Calculated properties

rev-vdW-DF2 gives Al(C2H5)2Br surface species on an Al3Ta(110) slab with aluminum termination (remark: this method missed its lab check; some starts fell apart, so it may be short-lived) a chemisorption or physisorption energy (negative if bound) of -1.75 eV and a formation energy referenced to solid Al and gas-phase HBr, CH4 and H2 of -0.02 eV.
RPBE//rev-vdW-DF2 predicts that SiH2I2* → SiH2I* + I* on Si-terminated CoSi2(111) with 16.1 Si/nm² preadsorbed (A = 1.12 nm²) has an activation energy of the reverse reaction from the separately adsorbed products of 1.47 eV, a TS energy vs. gas-phase reactant of 0.77 eV and a change in apparent activation energy relative to the clean surface, both measured from the gas phase of -0.04 eV.
r2SCAN+rVV10 gives the band of the Ge-H stretch of GeH bonded to three Ge (2 modes per cell) at the reacting site after the step SiH4(g) → SiH3* + H* (at two bonded surface atoms (bare Ge and bare Ge)) on otherwise H-covered Ge(110) (1.4 nm² cell) (remark: not checked against measurements; this method's intensities are noisy on Si and Ge, and weak ones by twofold or more; the product may have lower forms) an IR intensity per cell with the field normal to the surface of 31 km/mol.
LAK gives orthorhombic Ir2Lu3Ge3 [Cmcm] (r2SCAN-optimized geometry with lattice parameters a < b < c) a specific Sharvin conductance, (001) plane of 0.256 ×10¹⁵ S/m², a specific Sharvin conductance, (100) plane of 0.372 ×10¹⁵ S/m², a specific Sharvin conductance, (010) plane of 0.240 ×10¹⁵ S/m², a specific Sharvin conductance, (110) plane of 0.361 ×10¹⁵ S/m², a specific Sharvin conductance, (101) plane of 0.367 ×10¹⁵ S/m² and a specific Sharvin conductance, (011) plane of 0.240 ×10¹⁵ S/m².
r2SCAN-D4//PBE0-D3(BJ) gives the gas-phase reaction P(NEtMe)3 + H2O → P(NEtMe)2(OH) + HNEtMe (remark: not checked against measurements; the barrier from the reactants' complex may be much higher) a H_TS − ΣH(separated reactants) at 298 K, one step of 111.3 kJ/mol.
HSE06 ΔSCF on r2SCAN+rVV10 geometries predicts that a Si atom (in ClHSi; bonded to H and Cl, and to 2 O of the surface) of the adsorbed product of the step O-H* + O-SiHCl2* → (O)2SiHCl* + HCl (earlier: SiHCl3 binds at O-H and loses Cl as HCl) on hydroxylated α-Al2O3(0001) slab carrying 15.3 bridging OH groups per square nanometer of surface (θ = 0.73 nm⁻²) (remark: not checked against measurements; the product may have lower forms) has a shift in silicon 2p3/2 binding energy from that of silicon bonded to H and 3 Cl in SiHCl3 vapour of -3.51 eV.
transition-state theory with Eckart tunneling on PW6B95-D3(BJ)//ωB97X-D3(BJ) gives the gas-phase reaction HfI4 + HOSiH2OSiH2OH → Hf(OSiH2OSiH2OH)I3 + HI (path: proton relay through the neighboring OH; second reactant: a molecular model of a pair of neighbouring silanols; surface modeled: silica) (remark: not checked against measurements; the direct proton transfer may be lower; overstated, as the saddle lies below the reactants) a log10 of the high-pressure-limit rate constant (cm³ molecule⁻¹ s⁻¹) at 100 °C of -13.6, a log10 of the high-pressure-limit rate constant (cm³ molecule⁻¹ s⁻¹) at 200 °C of -14.2, a log10 of the high-pressure-limit rate constant (cm³ molecule⁻¹ s⁻¹) at 300 °C of -14.6 and a log10 of the high-pressure-limit rate constant (cm³ molecule⁻¹ s⁻¹) at 400 °C of -14.8.
PBEsol on r2SCAN geometries predicts that an extra Ca atom in fluorosilicate glass (SiOF) with 7% F (charge q = +2, E_F − E_VBM = E_g/2, mean of the per-cell minimum-energy sites) (remark: not checked against measurements; the glass is a bond-switching model) has a solution energy with bulk calcium as the reference state of -1.76 eV and a solution energy relative to a free calcium atom of -3.87 eV.